Compound	Symmetry	System	Functional	Remark	Result
pseudomorphic Si0.5Ge0.5 layer on the Si(001) substrate	-	Ge atom (bonded to 2 Si at 2.40 to 2.41 Å and 1 Ge at 2.58 Å; 2.1 Å from the defect's centre; 2.2 Å into the Si0.5Ge0.5 from the interface) at a Ge vacancy (charge 0; 0.7 Å into the Si0.5Ge0.5 from the interface) in a stack	r2SCAN ΔSCF on HSE06 geometries	atoms' shifts narrowly missed their lab check; one small model of the interface; includes a wider rearrangement of the stack; atoms move off their sites	core-level Ge 2p binding-energy shift (relative to the same atom without the defect) -0.18 eV
zinc blende Si0.5Ge0.5	-	Pt_Si, an ordered alloy, charge -2, atom: Ge with 3 Si at 2.35 to 2.40 Å and 1 Pt at 2.38 Å, 2.4 Å from the defect	r2SCAN ΔSCF	such values missed their lab check; metastable, as the same atoms form a lower defect; the ground state's spin is unsure; one k-point can split like atoms by about 0.3 eV	core-level Ge 2p binding-energy shift (relative to the perfect crystal) -1.15 eV; initial-state part of the Ge 2p shift (relative to the perfect crystal) -1.08 eV; final-state (screening) part of the Ge 2p shift (relative to the perfect crystal) -0.07 eV
rutile germanium dioxide	P4_2/mnm, #136	Ni_Ge, charge 0, atom: Ge with 6 O at 1.87 to 1.91 Å, 2.9 Å from the defect	PBEsol ΔSCF on r2SCAN geometries	such values missed their lab check	core-level Ge 2p binding-energy shift (relative to the perfect crystal) -0.17 eV
(001)Ge/HfO2 structure	-	Ge atom (bonded to 1 P at 2.40 Å and 3 Ge at 2.44 to 2.47 Å; bonded to the added P; 1.9 Å into the Ge from the interface) at a Ge dangling bond (backed by two Ge and one O) with P in place of the Ge (charge 0; 0.3 Å into the Ge from the interface) in a stack	HSE06 ΔSCF	atoms' shifts narrowly missed their lab check; one small model of the interface; includes a wider rearrangement of the stack	core-level Ge 2p binding-energy shift (relative to the mean line inside the Ge without the defect) -0.06 eV
hexagonal La2O3	P-3m1	Ge on La's site next to Hf on La's site, charge +2, atom: Ge with 4 O at 1.76 to 1.81 Å, part of the defect	r2SCAN ΔSCF	such values missed their lab check	core-level Ge 2p binding-energy shift (relative to Ge on La's site at charge +1) 0.02 eV; initial-state part of the Ge 2p shift (relative to Ge on La's site at charge +1) 0.02 eV; final-state (screening) part of the Ge 2p shift (relative to Ge on La's site at charge +1) 0.00 eV
SiO2 on relaxed Si0.75Ge0.25(001)	-	Ge atom (bonded to 2 Si at 2.40 to 2.45 Å and 1 Ge at 2.48 Å; 0.0 Å from the defect's centre; 1.0 Å into the Si0.75Ge0.25 from the interface) at a Ge dangling bond (backed by two Si and one Ge) (charge -1; 1.0 Å into the Si0.75Ge0.25 from the interface) in a stack	PBEsol ΔSCF on HSE06 geometries	atoms' shifts narrowly missed their lab check; one small model of the interface; the alloy is an ordered stand-in	core-level Ge 2p binding-energy shift (relative to the mean line inside the Si0.75Ge0.25 without the defect) -1.30 eV; initial-state part of the Ge 2p shift (relative to the mean line inside the Si0.75Ge0.25 without the defect) -1.31 eV; final-state (screening) part of the Ge 2p shift (relative to the mean line inside the Si0.75Ge0.25 without the defect) 0.01 eV
cubic Y2O3	Ia-3	Ge on Y's site next to a vacancy of O, charge +1, on the Y site with 6 O at 2.25 to 2.33 Å, atom: Ge with 3 O at 1.92 to 1.96 Å, part of the defect	PBEsol ΔSCF on r2SCAN geometries	such values missed their lab check	core-level Ge 2p binding-energy shift (relative to Ge on Y's site at charge +1) -1.23 eV
diamond-cubic germanium	-	Ga_Ge–Li_i complex, at the measured lattice, charge 0, atom: Ge with 3 Ge at 2.44 to 2.48 Å, 1 Ga at 2.47 Å and 1 Li at 2.78 Å, 2.5 Å from the defect	PBEsol ΔSCF on r2SCAN geometries	such values missed their lab check; one k-point can split like atoms by about 0.3 eV	core-level Ge 2p binding-energy shift (relative to the perfect crystal) -0.19 eV
(001)Ge/GeO2 structure	-	Ge atom (bonded to 3 Ge at 2.48 to 2.54 Å; 4.7 Å from the defect's centre; 2.1 Å into the Ge from the interface) at interstitial H (charge -1; 5.0 Å into the Ge from the interface) in a stack	PBEsol ΔSCF on HSE06 geometries	atoms' shifts narrowly missed their lab check; one small model of the interface	core-level Ge 2p binding-energy shift (relative to the same atom without the defect) -0.71 eV; initial-state part of the Ge 2p shift (relative to the same atom without the defect) -0.73 eV; final-state (screening) part of the Ge 2p shift (relative to the same atom without the defect) 0.02 eV